* K2Se3 [Cmc21], -3% biaxial strain in the (010) plane: r2SCAN meta-GGA (remark: without LO-TO splitting) highest-frequency Γ mode without LO–TO splitting 251 cm^-1
* GeSi$_2$ [#164], +2% biaxial strain in the (0001) plane, other dimensions held: HSE06@PBE calculated minimum direct band gap 1.470 eV
* La$_2$O$_6$RuTi [#225], on the lattice of La2RuAlO6: DFT-LDA mean distance to the closest neighbouring atom 2.045 Å, average Ti-site bond length (6 nearest neighbors) 1.874 Å
* CoK$_4$Sb$_2$ [#20]: DFT (PBE) length of lattice vector a 5.927 Å, unit cell dimension b 10.79 Å, cell parameter along the c axis 17.18 Å
* AgNi$_3$Zn$_4$ [#65]: DFT (PBEsol) length of lattice vector a 6.101 Å, unit cell dimension b 11.98 Å, cell parameter along the c axis 2.715 Å, density 9.128 g cm⁻³, mean distance to the closest neighbouring atom 2.510 Å
* NaCdSb [Pnma], +2.4% biaxial strain in the (100) plane, other dimensions held: r2SCAN+D3(BJ) total energy per atom referenced to zero strain 9.454 meV/atom, average in-plane normal stress (+ tensile, − compressive) 2.256 GPa
* ordered Cd$_{0.5}$Hg$_{0.5}$Se [#123], started as Amm2: r2SCAN meta-GGA density 8.345 g cm⁻³, mean distance to the closest neighbouring atom 2.858 Å, length of lattice vector a 4.049 Å, cell parameter along the c axis 5.716 Å, minimum pair distance r$_{min}$ around Hg sites 2.858 Å
* In2AlAs2Sb [Imm2]: DFT (PBEsol) maximum first-shell bond length around antimony 2.776 Å